Computed values

Crystal, Symmetry, Case, Functional, Remark, Result
a Ga dangling bond (backed by three As) near the interface of HfO2 on GaAs(110), -, "1.0 Å into the GaAs from interface 2, the lower (110) face of GaAs against HfO2, total charge +1, reaction: Ga-H + H on an anion → bare Ga + H2", DFT (r2SCAN), one path at one site in one model; the reactants have a lower arrangement; not checked against measurements, "initial state energy (E_IS) with respect to the isolated neutral DB, gaseous H2 and a hole at the GaAs valence band edge -0.20 eV"
fluorinated (0001) surface of wurtzite ZnO (initial bridging F coverage 5.6 nm⁻²) at an adsorbed HF coverage of 1.8 nm⁻², -, "reaction HF(g) → HF(surface, split or whole), periodic surface cell, 1.08 nm² in area", r²SCAN+rVV10, "not checked against measurements; a rebuilt layer, which a real surface needn't reach; the polar slab has an unscreened field", mean ΔE_rxn from zero up to this coverage -1.69 eV; average ΔE of reaction over the coverage range from 0.9 per nm² to the present coverage -1.56 eV
the reaction WO2Cl* → WOCl* + O* on W(110), -, -, rev-vdW-DF2, this method missed its lab check, energy barrier for the surface reaction from the adsorbed initial state 0.15 eV
nitrogen at the coherent Ir(111)//Ru(0001) interphase boundary, -, "interfacial solute density of one atom per 0.77 nm², 1:1 surface cells in coincidence at 0°, ruthenium layer strained by 0.5% and 0.5%", RPBE, "the same calculation in r2SCAN missed its lab check; an idealized interface, with no sites tried inside the Ru; the conductor would break within itself first", "Rice-Wang change in work of separation per solute atom, solute on the Ir fracture surface (negative if embrittling) -2.34 eV"
S segregated at the Σ5 (310)[001] symmetric tilt grain boundary in fcc Ir, -, one solute per 0.94 nm² of boundary area, DFT-PBEsol, only its sign in r2SCAN was checked against measurements, "change in Griffith work of interfacial separation per solute atom (Rice-Wang, negative if embrittling), solute at the energetically preferred site on either fracture surface -3.37 eV"
reaction Ta((CH3)3CN)N* → Ta((CH3)3CN)* + N* on N-terminated ε-TaN(10-11), -, -, rev-vdW-DF2, this method puts whole depositions too far uphill, reaction energy for separately adsorbed reactants and products 0.94 eV
inward C diffusion at Rh(111), -, "C coverage 1.8 atoms/nm², from the most stable surface site to the most stable subsurface site up to 2.15 Å deep", r²SCAN+rVV10 + harmonic transition-state theory on rescaled rev-vdW-DF2 geometries and vibrations, the slab may have a lower magnetic state, log10 k (k in s⁻¹) at 200 °C 1.0; log10 k (k in s⁻¹) at 300 °C 3.1; log10 k (k in s⁻¹) at 400 °C 4.5
F-covered amorphous HfO2 (6.7 F atoms/nm²), -, "ligand transfer F* + Al(CH3)3 → CH3* + AlF(CH3)2, which hands CH3 to a top Hf atom (originally bonded to 5 F and 1 O), periodic surface cell, 1.19 nm² in area", transition-state theory on HSE06-D3(BJ)//r²SCAN+rVV10, "r2SCAN+rVV10 missed its lab check on barriers; a higher saddle may lie on the way; a lower path may exist; one patch of a glass that a learned potential made; the products lie above the transition state; the surface is metastable, as it has a lower form", "log10 of the rate in s⁻¹ at which a free site reacts over the barrier with the gas at 1 Torr, 150 °C 4.5; log10 of the rate in s⁻¹ at which a free site reacts over the barrier with the gas at 1 Torr, 250 °C 3.3; log10 of the rate in s⁻¹ at which a free site reacts over the barrier with the gas at 1 Torr, 350 °C 2.5; log10 of the rate constant (s⁻¹) from the adsorbed state at 150 °C 4.9; log10 of the rate constant (s⁻¹) from the adsorbed state at 250 °C 6.3; log10 of the rate constant (s⁻¹) from the adsorbed state at 350 °C 7.2"
TiN, Fm-3m, "Ag diffusion by exchange with a vacancy, N-site substitutional–vacancy pair, vacancy also on the N site", RPBE on r²SCAN geometries, the same calculation in r2SCAN missed its lab check, E_a for diffusion at constant c_v 3.11 eV
beta-Si3N4, P63/m, "interstitial C, charge +3, spin 1/2, about Cs symmetry, nucleus: N with 1 C at 1.41 Å and 2 Si at 1.73 Å, 1.41 Å from the atom with the most spin", r²SCAN on HSE06 geometries, -, ¹⁴N NQCC 2.48 MHz; atomic spin population (Voronoi partitioning) 0.131 electrons
removal of a neutral CO fragment from Mo(CO)2(PH3)⁺ in vacuum to leave Mo(CO)(PH3)⁺, -, -, ωB97M-V//ωB97X-D3(BJ), "not checked against measurements; unsure, as CCSD(T) disagrees; a ground state's spin is unsure", ΔE_diss(0 K) 1.10 eV
gas-phase dissociation HfI(NMe2) → Hf(NMe2) + I, -, -, B2GP-PLYP-D3(BJ)//ωB97X-D3(BJ), "not checked against measurements; includes a large, rough spin-orbit shift", 0 K bond dissociation energy 3.84 eV
rutile TiO2 with 1 Al for Ti and 1 interstitial H in 8 formula units, -, "lowest arrangement found, (001) film at -2% biaxial strain, space group P1, the ideal rutile cell's axes a ≤ b, single domain at 0 K and fixed strain", r²SCAN+rVV10 with PBEsol's Born charges and ε∞, this method missed its lab check; r2SCAN+rVV10 missed a lab check of how strain shifts anatase's soft mode; undoped rutile TiO2 comes out much too soft, "out-of-plane induced polarization at 1 MV/cm (softer sense) 8.95 μC/cm2; capacitive energy density at 1 MV/cm (E ⊥ film plane, softer bias direction) 4.39 J/cm³"
gaseous CH3Br, -, name: bromomethane, ωB97M-V//ωB97X-D3(BJ), not checked against measurements, EA_ad (anion is a loosely bound fragment complex) 0.46 eV; anion vertical detachment energy (anion consists of loosely bound fragments) 3.38 eV
"La,Si-codoped t-Hf0.5Zr0.5O2 (P42/nmc) with 6.25% La and 3.12% Si on the cation sublattice and 1.56% of O sites vacant for charge compensation", -, "zero pressure, one Zr15Hf14La2SiO63 SQS", DFT (LDA), the same calculation in r2SCAN+rVV10 missed its lab check, relative energy with respect to the ferroelectric Pca2_1 phase -37.6 meV per formula unit
low-density a-InGaZnO4 (ρ = 5.24 g/cm³), -, "In atom (bonded to 5 O; 3.72 Å from the defect) at interstitial H (charge -1; as H on metal; nearest metals In at 1.8 Å, In at 2.9 Å, Zn at 3.3 Å, In at 3.4 Å and Zn at 3.5 Å)", LAK on r²SCAN geometries, "such values missed their lab check, which had only other elements; a learned potential made the glass; usually not the lowest form at this charge", QCC C_Q for In-115 202 MHz
Ba-doped tetragonal (P42/nmc) HfO2 with Ba on 6.25% of cation sites and compensating vacancies on 3.12% of O sites, -, "ε_xx = ε_yy = 0% referred to the polar phase's (001) plane, this phase's own lowest-energy orientation, one SQS realization, Hf30Ba2O62", r²SCAN+rVV10, "the tetragonal cell is distorted, and is tetragonal only on average", average effective coordination number of Ba 7.5; mean bond length around Ba 2.613 Å; average effective coordination number of Hf 6.5; mean bond length around Hf 2.128 Å; average effective coordination number of O 3.3; mean bond length around O 2.133 Å
"loss of one Br atom from adsorbed SiBrI2 to the surface, forming SiI2* and Br*, on Si-terminated Mo3Si(110)", -, -, rev-vdW-DF2, this method missed its lab check, energy barrier for the surface reaction from the adsorbed initial state 0.42 eV
gaseous NiCl2(NMe3), -, name: dichloro(trimethylamine)nickel, PBE0-D3(BJ)//ωB97X-D3(BJ), not checked against measurements, vertical ionisation energy (VIE) 9.45 eV; IE_ad (cation made up of loosely associated fragments) 8.64 eV; EA_vert 1.65 eV; EA (adiabatic) 1.83 eV; negative-ion vertical detachment energy 1.98 eV
ordered Ge0.25Si0.75, P-4m2, "C dopant on a Si site (CSi), at the 1c position of the ordered alloy, a site surrounded by 4 Si at 2.36 Å on average, with chemical potentials set to their elemental values", r²SCAN with HSE06 band edges, not checked against measurements, E_form (E_F at midgap) 1.62 eV; q minimizing the formation energy E_f(q) at E_F = E_g/2 above the VBM 0.00 e
gas-phase dissociative ionization e⁻ + ZnCl2(OMe2) → ZnCl(OMe2)⁺ + Cl + 2 e⁻, -, -, ωB97M-V//ωB97X-D3(BJ), not checked against measurements, thermodynamic threshold (T = 0 K) 10.93 eV
theta-Al2O3, C2/m, "O vacancy defect (VO), defect charge +1, S = 1/2, O position (3 × Al, d_avg = 1.83 Å), ~Cs point symmetry", r²SCAN on HSE06 geometries, this charge is never the stable one, total net spin on aluminum atoms 0.68 electrons; total net spin on oxygen atoms 0.32 electrons
self-trapped holes (a peroxide at charge +2) in amorphous In-Zn oxide (In:Zn = 1:3), -, "on atoms within a few Å of an O site at the top of the valence band, originally bonded to Zn at 1.96 Å, Zn at 2.03 Å, In at 2.17 Å, In at 2.18 Å", hybrid DFT (HSE06), "a learned potential made the glass; not checked against measurements, and a related check on crystals missed; one site in one model", (2+/0) defect level below the bottom of the conduction band 1.25 eV; (2+/0) defect level above the top of the valence band 0.83 eV
3C-SiC, F-43m, Cr dopant on a Si site (CrSi), G₀W₀@r²SCAN + r²SCAN relaxation energies, less sure for a partly filled d or f shell; a charge may not be stable; not converged with the cell's size; not checked against measurements, (2+/+) defect level above the top of the valence band 0.24 eV